Computed values

Task: estimate the r2SCAN, against HSE06's band edges result for an In_Ge center in GeAs (space group P-1, triclinic).
Answer: In acceptor binding energy measured from the VBM 0.43 eV and min(ET − EV, EC − ET) for the deepest defect level 0.43 eV